With r2SCAN (Freysoldt), we obtain for selenium in +1%-strained Al₄₈N₄₈ a (+/−) level depth of -0.0126 eV and a U (correlation energy) of 0.590 eV.

With r2SCAN (Freysoldt), we obtain for selenium in +2%-strained Al₃₆Ga₁₂N₄₈ a (+/−) level depth of -0.602 eV and a U (correlation energy) of 1.31 eV.